Gd2CN3I (Cmmm, orthorhombic) by r²SCAN -> bulk modulus K 86 GPa
MoErF6 (P312, trigonal) by r²SCAN+U -> bulk modulus K 45 GPa
MnGaAl2 (I4/mmm) by r²SCAN -> bulk modulus K 87 GPa
antiperovskite GaCr3N by GGA-PBEsol -> bulk modulus K 262 GPa
Au2Se3O10 (Cmc2_1, orthorhombic) by r²SCAN+rVV10 -> bulk modulus K 43 GPa
CaSnO3 (calcium tin oxide) (C2/m, monoclinic) by r²SCAN -> bulk modulus K 81 GPa [experimental value: CaSnO3 (Pnma): bulk modulus = 163 GPa]
Pd5Hf (C2/m, monoclinic) by r²SCAN+rVV10 -> bulk modulus K 197 GPa
La3BaTe4 (Cmmm, orthorhombic) by r²SCAN+rVV10 -> bulk modulus K 52 GPa
Y2NiIn8 (P4/mmm) by r²SCAN -> bulk modulus K 68 GPa
Y2ZnSe4 (Fd-3m) by r²SCAN -> bulk modulus K 61 GPa
NiCo (R-3m, rhombohedral) by r²SCAN -> bulk modulus K 224 GPa
Cd5Ag5Mg2 (C2/m, monoclinic) by r²SCAN -> bulk modulus K 76 GPa
BaCu2SnS4 (copper barium tin sulfide) (P3_121, trigonal) by r²SCAN+rVV10 -> bulk modulus K 62 GPa
AlIr3La2 (R-3m, rhombohedral) by r²SCAN -> bulk modulus K 148 GPa
GaO (gallium monoxide) (Imm2, orthorhombic) by r²SCAN -> bulk modulus K 76 GPa
Y4HfN5 (Immm) by LDA -> bulk modulus K 204 GPa
Sr3GaO (Pm-3m) by r²SCAN -> bulk modulus K 44 GPa
Au4Cr (I4/m, tetragonal) by r²SCAN+rVV10 -> bulk modulus K 155 GPa
Fe2Sc3Si3 (Cmcm, orthorhombic) by r²SCAN -> bulk modulus K 110 GPa
GaRh3 (I4/mmm, tetragonal) by r²SCAN -> bulk modulus K 241 GPa
V3Ra2O9 (Cc, monoclinic) by r²SCAN+U -> bulk modulus K 80 GPa
La5Bi3 (P63/mcm) by r²SCAN+rVV10 -> bulk modulus K 54 GPa
GeSiTe3 (P-31m, trigonal) by r²SCAN -> bulk modulus K 23 GPa
FeAl (P4/mmm) by r²SCAN -> bulk modulus K 141 GPa [experimental value: FeAl (Pm-3m): bulk modulus = 138 GPa (298 K, isothermal)]
CoAsS (cobalt arsenic sulfide) (Pmn2_1, orthorhombic) by r²SCAN+rVV10 -> bulk modulus K 147 GPa
Nb5S4 (I4/m) by r²SCAN+rVV10 -> bulk modulus K 148 GPa
InMo3Se3 (P63/m) by r²SCAN -> bulk modulus K 40 GPa
L12 Zn3Nb (Pm-3m, cubic) by r²SCAN -> bulk modulus K 137 GPa
spinel Mn ferrite (Fd-3m, cubic) by r²SCAN+U+rVV10 -> bulk modulus K 176 GPa [experimental value: bulk modulus = 185 GPa (spinel)]
K2NiF4-type potassium tetrafluorozincate by r²SCAN+rVV10 -> bulk modulus K 57 GPa
Ni6MnHf (P6_3/mmc, hexagonal) by r²SCAN -> bulk modulus K 186 GPa
Sc2YN3 (P-3m1, trigonal) by r²SCAN -> bulk modulus K 195 GPa